compound, space group, theory, theoretical band gap [eV]
Al1 Fe3 Ge2, P4/mmm, HSE06, 0.00
Mn1 Zr4, I4/m, PBEsol, 0.00